DFT results

the reaction Al(dmap)I2* → Al(dmap)I* + I* on Al/Cu-terminated η2-CuAl(001) (axes b < c < a), dmap: 1-dimethylamino-2-propoxide | rev-vdW-DF2 | r(Al···I) of the scissile bond in the transition structure: 3.54 Å | rigid-slab imaginary frequency at the first-order saddle point, given as a positive number: 89 1/cm | net QTAIM charge on the adsorbate in the transition state: -1.48 e | ZPE correction to the forward barrier: -0.02 eV